PBEsol gives anatase-type TiO2 with Ti-site co-doping by 2 Ga and 1 Mo per 8 formula units (lowest arrangement found, stress-free, space group Cm, the ideal anatase cell's axes a ≤ b) (remark: not checked against measurements) a unit-cell dimension a of 3.755 Å, a b lattice parameter of 3.775 Å, a cell parameter along the c axis of 9.710 Å, a V/Z of 34.41 Å³ and a maximum lattice angle deviation from 90° of 0.2 deg.